Simulation summary

Calculations on rubidium sodium magnesium arsenide (RbNaMg2As2) [#99] with TPSS (remark: doubtful) yield a hole mass (harmonic mean over directions) of 0.627 m_e.
Calculations on Sr2ZrAlO6 [Fm-3m] with PET-OMAD-S (machine-learned potential) yield a bulk modulus of 156 GPa.
Calculations on TaTi2Ru [P4/mmm] (on the lattice of ZrTi2Ru) with r²SCAN yield a density of states within about 0.2 eV of the Fermi level of 0.889 states/eV per atom, a mean Fermi velocity of 3.466 10⁵ m/s, a Drude plasma energy (mean over directions) of 4.437 eV, a Drude plasma energy (in the basal plane) of 4.912 eV, a Drude plasma energy (along c) of 3.287 eV and a resistivity times mean free path, ρλ (mean over directions) of 10.40 10⁻¹⁶ Ω m².
With PET-OMat-S (machine-learned potential), we obtain for strontium silver lithium germanide (SrAgLiGe2) [#119] a shear modulus (Hill average) of 32.74 GPa, a Young's modulus (Hill average) of 79.54 GPa, an elastic constant C11 of 84.06 GPa, an elastic constant C12 of 26.62 GPa, an elastic constant C13 of 29.54 GPa and an elastic constant C33 of 78.91 GPa.
Calculations on TaNbCo6 [Fm-3m] (+3% biaxial strain in the (110) plane) with PET-OMat-S (machine-learned potential) yield an energy relative to the unstrained cell of 26.75 meV/atom and a mean in-plane stress, positive in tension of 11.34 GPa.
Calculations on lithium silver aluminum selenide (LiAgAl2Se4) [#121] (+1.8% [110]/[001] shear strain) with DD-RSH-CAM yield a calculated smallest direct gap of 3.152 eV.
With PBEsol, we obtain for VHf3C2Si2 [#156] a bulk modulus of 180 GPa.
Calculations on CGe3 [#115] with r²SCAN (remark: metallic, and in good metals electrons carry most of the heat; the lattice part leaves out scattering by electrons, so may be too high) yield a lowest optical phonon at the zone centre (negative if imaginary) of 111.0 cm⁻¹, a mean lattice thermal conductivity at 300 K of 41.45 W/(m K), a lattice thermal conductivity across the c axis at 300 K of 42.53 W/(m K), a lattice thermal conductivity along the c axis at 300 K of 39.28 W/(m K) and a mean lattice thermal conductivity at 300 K with a single isotope of each element of 49.93 W/(m K).